First-principles data

With DFT (r2SCAN), we obtain for H interstitial at the Ga core of the vacancy-type Frank partial in cubic gallium arsenide in No. 216 (Burgers vector 1/3⟨111⟩, line along ⟨110⟩, fault plane (111), lowest core structure found, one defect per 16.0 Å of line) a distance from H to its nearest atom (at the core, charge +1) of 1.69 Å, a Löwdin charge of H (at the core, charge +1) of -0.12 e, a distance of its best site from the core's centre (charge +1) of 3.1 Å and an excess Voronoi volume of its best site in the clean core (charge +1) of 0.2 %.